Formula & Symmetry & Case & Theory & Remark & Result \\
\hline
TiIrP & F-43m & (311) surface & r2SCAN & may be polar & surface energy γ 2.21 J/m² \\
Hf1 In1 Li1 S6 Zr1 (1 0 -1) surface & C2 & - & r2SCAN+rVV10 & - & surface energy γ 0.60 J/m² \\
Mn1 Si5 Th3 & P-62c & - & r2SCAN & - & shear modulus 49 GPa; elastic modulus (E) 129 GPa \\
ThFeAl & P-62m & - & r2SCAN & - & E_f -0.19 eV atom⁻¹ \\
O8 V7 & Cm & - & r2SCAN+U & - & E_f -2.24 eV atom⁻¹ \\
Si1 Tb1 Ti1 & P4/nmm & - & r2SCAN & - & density 6.26 g cm⁻³; E_compound − E_competing phases -31 meV/atom; DOS at EF 0.42 per eV per atom \\
Ge31 Tc1 Te32 & R3m & - & r2SCAN+rVV10 & - & V/N 27.0 Å³ per atom \\
Mo18 Nb3 S47 Tc4 (0 0 1) surface & Cm & - & r2SCAN+rVV10 & - & surface energy γ 0.21 J/m² \\
As1 Se1 Ta4 & P4mm & - & r2SCAN+rVV10 & - & E_f -0.49 eV atom⁻¹ \\
Cu1 Si1 & Immm & - & r2SCAN & - & density 5.52 g cm⁻³; E_compound − E_competing phases 128 meV/atom; E_coh 4.20 eV atom⁻¹; DOS at EF 0.24 per eV per atom \\
Ba2(SO4)2·H2O & P3_1 & - & DD-r2SCANH with spin-orbit coupling & - & calculated electronic band gap 9.83 eV \\
Sr4Hf3O10 & I4/mmm & (001) surface & r2SCAN & - & surface energy γ 0.92 J/m² \\